When Ga1 N3 V4 in P63/mmc is calculated with DFT (r2SCAN), the E_form is -1.03 eV/atom.
When Cu4 Mg1 O12 Ta3 in R3 is calculated with r²SCAN+U, the net magnetic moment μ is 0.00 μ_B/atom.
We ran DFT (r2SCAN) on vanadium monoxide (VO) in R-3 and found that its density is 5.53 g cm⁻³, its formation energy with respect to competing phases is 22 meV/atom and its atomisation energy per atom is 6.00 eV/atom. Experiment gives VO (Fm-3m) a cohesive energy of 1195 kJ/mol (heats of formation). Experiment gives VO (rock-salt, Fm-3m) a density of 5.758 g/cm³ (287 K).
We ran r²SCAN+rVV10 on Br1 Mo1 Na1 O6 in P21212 and found that its net magnetic moment μ is 0.00 μ_B/atom.
When Li1 O2 Ti1 in Pmmn is calculated with DFT (r2SCAN), the density is 3.99 g cm⁻³, the formation energy with respect to competing phases is 42 meV/atom, the atomisation energy per atom is 5.82 eV/atom and the D(E_F) is 0.24 per eV per atom. Measurements on Li1 O2 Ti1 (Fm-3m) find a density of 3.8 g/cm³ (powder, cubic, disordered Li and Ti).
When In7Ir9S24 in R3 is calculated with r²SCAN+rVV10, the net magnetic moment μ is 0.00 μ_B/atom.
We ran DFT (r2SCAN) on the (10-12) surface of TiSi3C4 in P3m1 (remark: may be polar) and found that its surface energy σ is 2.85 J/m2.
We ran r²SCAN+rVV10 on Ba2 F7 Tl1 in P21/c and found that its net magnetic moment μ is 0.00 μ_B/atom.
We ran DFT (r2SCAN) on Ti3BeB4C in Amm2 and found that its electron-phonon resistivity at 300 K is 11.6 μΩ·cm.
When Na4 P2 Zn1 in R-3m is calculated with DFT (r2SCAN), the net magnetic moment μ is 0.00 μ_B/atom.
When Ag3 Ta1 Te4 in P-43m (temperature: 600, bands: hse06, carriers: holes, doping: 19) is calculated with strained cells' levels (r²SCAN, without spin-orbit coupling), the hole deformation potential is 1.2 eV.
We ran DFT-PBEsol on Cs6 Ge6 Tl6 Zn1 in R-3 and found that its K_0 is 8 GPa.
We ran DFT (r2SCAN) on the (111) surface of Sc2InS4 in Fd-3m and found that its surface energy σ is 0.47 J/m2.
We ran DFT (r2SCAN) on SrAlH5 in P212121 and found that its ε_elec from r2SCAN is 4.17.
We ran DFT (r2SCAN) on Cd1 Cu2 P8 in P21/c (temperature: 300, carriers: holes, doping: 19) and found that its best-to-worst-axis S²σ ratio at 300 K from AMSET, at the hole concentration that maximises the best-axis S²σ is 1.9, its maximum p-type thermoelectric figure of merit at 300 K (assumed κ_L) is 0.36, its hole deformation potential is 1.8 eV and its ε_∞ (AMSET input) is 13.1.
When La2 Mo2 Nb1 O12 Tl1 in P-1 is calculated with DFT (r2SCAN), the E_form is -2.77 eV/atom.